DFT results

| Compound | Case | Theory | Remark | Result |
|---|---|---|---|---|
| thermal ALD cycle NiCl$_{2}$ → purge → SiH$_{2}$Cl$_{2}$ → purge for NiSi$_{2}$ on the Si-terminated (111) surface of NiSi$_{2}$ | doses: 10 Pa for 2 s then 100 Pa for 10 s, with 5 s purges | a mean-field microkinetic model on r2SCAN+rVV10//rev-vdW-DF2 (worse than guessing on published processes) | this model missed its lab check; growth from the precursor alone may be false; some by-products' volatility is assumed; saturation is unsure, as dense layers rebuild the surface; no growth of NiSi2; that may be false, as this functional puts deposition too far uphill; not yet steady | net Ni gain per ALD cycle at a substrate temperature of 100 °C 0.030 atoms/nm²; net Si gain per ALD cycle at a substrate temperature of 100 °C -0.0052 atoms/nm²; net Ni gain per ALD cycle at a substrate temperature of 200 °C 0.028 atoms/nm²; net Si gain per ALD cycle at a substrate temperature of 200 °C 0.013 atoms/nm² |
| thermal ALD of NiSi on Ni/Si-terminated NiSi(111) from NiCp2, then SiCl4, then H2 | doses: 10 Pa for 2 s then 100 Pa for 10 s then 100 Pa for 10 s, with 5 s purges | a mean-field microkinetic model on RPBE//rev-vdW-DF2 (worse than guessing on published processes) | this model missed its lab check; the model has no sink for the precursor's carbon, so any that stays limits growth; no growth of NiSi; that may be false, as this functional puts deposition too far uphill | net Ni gain per ALD cycle at a substrate temperature of 400 °C 0.00 atoms/nm²; net Si gain per ALD cycle at a substrate temperature of 400 °C 0.00 atoms/nm² |
| thermal ALD of Ni2Si on Ni-terminated δ-Ni2Si(100) (axes b < a < c) from Ni(EtCp)2, then SiH4, then H2 | doses: 10 Pa for 2 s then 100 Pa for 10 s then 100 Pa for 10 s, with 5 s purges | a mean-field microkinetic model on RPBE//rev-vdW-DF2 (worse than guessing on published processes) | this model missed its lab check; growth from the precursor alone may be false; the model has no sink for the precursor's carbon, so any that stays limits growth; saturation is unsure, as dense layers rebuild the surface; no growth of Ni2Si; that may be false, as this functional puts deposition too far uphill | net Ni gain per ALD cycle at a substrate temperature of 100 °C 0.00 atoms/nm²; net Si gain per ALD cycle at a substrate temperature of 100 °C 0.00 atoms/nm²; net Ni gain per ALD cycle at a substrate temperature of 200 °C 0.00 atoms/nm²; net Si gain per ALD cycle at a substrate temperature of 200 °C 0.00 atoms/nm²; net Ni gain per ALD cycle at a substrate temperature of 300 °C 0.00 atoms/nm²; net Si gain per ALD cycle at a substrate temperature of 300 °C 0.00 atoms/nm² |